Simulation summary

orthorhombic OsSe2 [#58]
functional: SCAN
enthalpy of formation: -0.21 eV/atom
expt.: OsSe2 (Pa-3): formation enthalpy -28.7 kcal/mol (298 K)

cubic W3Ru [#221]
functional: LDA
enthalpy of formation: 0.25 eV/atom

TiAgAl [I4mm]
functional: r²SCAN
enthalpy of formation: -0.22 eV/atom

rhombohedral Ca2AsI [#166]
functional: LDA
enthalpy of formation: -1.61 eV/atom

cubic LiRuIn2 [#225]
functional: GGA-PBEsol
enthalpy of formation: -0.16 eV/atom

SiGeO4 [Cmmm]
functional: GGA-PBEsol
enthalpy of formation: -2.28 eV/atom

rhombohedral Sr3Ga3Si2GeH3 [#146]
functional: LDA
enthalpy of formation: -0.56 eV/atom

PtCu2Al [Fm-3m]
functional: PW91
enthalpy of formation: -0.35 eV/atom

tetragonal VGeSi [#129]
functional: GGA-PBE
remark: doubtful: it includes the strain energy of another functional's geometry
enthalpy of formation: -0.25 eV/atom

trigonal GaInBP3 [#156]
functional: GGA-PBE
enthalpy of formation: -0.03 eV/atom

trigonal Al2NP [#156]
functional: GGA-PBEsol
enthalpy of formation: -0.71 eV/atom

cubic ScAg2Al [#225]
functional: r²SCAN
enthalpy of formation: -0.34 eV/atom

trigonal Ti2AgAl [#156]
functional: r²SCAN+SOC
enthalpy of formation: -0.10 eV/atom

trigonal AgNiAl3 [#156]
functional: r²SCAN
enthalpy of formation: -0.31 eV/atom

TiTaVC2 [R3m]
functional: GGA-PBE
remark: doubtful: it includes the strain energy of another functional's geometry
enthalpy of formation: -0.61 eV/atom

hexagonal TiWAlC [#187]
functional: GGA-PBEsol
enthalpy of formation: -0.50 eV/atom